Relaxed structures from a DFT study of MgZnO2 (Pmc21) with Nb on 3.12% of the Zn sites (6.6×10²⁰ cm⁻³); ordered alloy, periodic array of neutral dopants, at the undoped r2SCAN lattice

They can include metastable forms, forms that only their symmetry keeps from distorting, and reference structures, such as a clean host or a free molecule. Many lattices were held, and may come from another functional.

A doped cell (32 Mg, 1 Nb, 64 O and 31 Zn atoms, net moment 2 μB), relaxed in r2SCAN on the undoped crystal's lattice:
128
Lattice="6.5291 0 10.3053 6.5291 0 -10.3053 6.5291 11.228 0" pbc="T T T"
Mg 9.833 4.729 -7.744
Zn 11.425 7.481 -7.725
Mg 13.024 10.198 -7.733
Nb 8.161 1.854 -7.378
O 6.422 0.85 -7.092
O 8.161 3.864 -7.144
O 9.792 6.559 -7.104
O 11.395 9.353 -7.126
Mg 6.45 0.902 -5.081
Mg 9.873 0.902 -5.081
Zn 11.443 3.745 -5.15
Zn 8.161 3.835 -5.081
Mg 9.796 6.589 -5.137
Mg 13.056 6.564 -5.146
Zn 11.401 9.344 -5.134
Zn 14.69 9.343 -5.142
O 8.161 1.852 -4.81
O 4.862 1.868 -4.552
O 8.161 7.481 -4.552
O 11.43 7.47 -4.551
O 6.508 4.709 -4.544
O 9.815 4.709 -4.544
O 9.789 10.32 -4.527
O 13.051 10.274 -4.534
Zn 4.862 1.875 -2.559
Zn 8.161 1.871 -2.642
Zn 11.461 1.875 -2.559
Mg 6.514 4.67 -2.57
Mg 9.809 4.67 -2.57
Mg 13.068 4.658 -2.57
Zn 8.161 7.49 -2.561
Zn 11.424 7.482 -2.562
Zn 14.69 7.475 -2.58
Mg 13.057 10.244 -2.567
Mg 16.324 10.244 -2.567
Mg 9.788 10.28 -2.555
O 8.161 3.738 -2.05
O 6.541 0.921 -2.044
O 9.782 0.921 -2.044
O 4.89 3.755 -1.989
O 11.432 3.755 -1.989
O 6.532 6.531 -1.962
O 9.791 6.531 -1.962
O 13.059 6.529 -1.972
O 8.161 9.37 -1.972
O 11.418 9.368 -1.98
O 14.69 9.356 -1.983
O 3.249 0.92 -1.929
Mg 6.532 0.955 -0.052
Mg 9.79 0.955 -0.052
Mg 3.252 0.958 0.039
Mg 13.071 0.958 0.039
Zn 8.161 3.744 -0.033
Zn 14.69 3.744 0.032
Zn 4.898 3.754 -0.005
Zn 11.425 3.754 -0.005
Mg 6.531 6.573 0.007
Mg 9.792 6.573 0.007
Mg 13.06 6.579 -0.008
Mg 16.321 6.579 -0.008
Zn 8.161 9.354 0.011
Zn 11.427 9.357 0.003
Zn 14.69 9.356 0.006
Zn 17.954 9.357 0.003
O 8.161 1.859 0.548
O 4.906 1.859 0.573
O 11.417 1.859 0.573
O 3.268 4.706 0.606
O 6.537 4.693 0.595
O 9.786 4.693 0.595
O 13.054 4.706 0.606
O 4.896 7.474 0.592
O 8.161 7.475 0.604
O 11.427 7.474 0.592
O 14.69 7.476 0.596
O 6.529 10.311 0.62
O 9.794 10.311 0.62
O 13.058 10.325 0.589
O 16.323 10.325 0.589
O 1.632 1.866 0.747
Zn 4.984 1.883 2.545
Zn 8.161 1.871 2.54
Zn 11.338 1.883 2.545
Mg 6.536 4.659 2.57
Mg 9.787 4.659 2.57
Mg 13.019 4.729 2.562
Zn 8.161 7.472 2.591
Zn 11.426 7.481 2.58
Zn 14.69 7.502 2.585
Mg 9.828 10.198 2.573
Mg 13.068 10.273 2.564
Mg 16.313 10.273 2.564
O 3.371 0.85 3.214
O 6.552 0.91 3.184
O 9.771 0.91 3.184
O 4.887 3.749 3.155
O 8.161 3.744 3.155
O 11.436 3.749 3.155
O 6.525 6.525 3.185
O 9.798 6.525 3.185
O 13.06 6.559 3.201
O 8.161 9.377 3.168
O 11.457 9.353 3.179
O 14.69 9.378 3.171
Zn 8.161 3.742 5.147
Mg 6.551 0.951 5.154
Mg 9.772 0.951 5.154
Zn 11.409 3.745 5.156
Mg 9.796 6.564 5.16
Mg 13.056 6.589 5.168
Zn 11.451 9.344 5.171
Zn 14.69 9.364 5.165
O 8.161 7.464 5.736
O 4.931 1.868 5.753
O 8.161 1.867 5.755
O 6.536 4.694 5.762
O 9.787 4.694 5.762
O 11.422 7.47 5.755
O 9.801 10.274 5.771
O 13.062 10.32 5.778
Zn 8.161 1.874 7.735
Mg 9.784 4.658 7.736
Zn 11.428 7.482 7.743
Mg 13.064 10.28 7.75
O 9.792 6.529 8.333
O 11.433 9.368 8.325
O 6.544 0.92 8.377
O 8.161 3.745 8.352
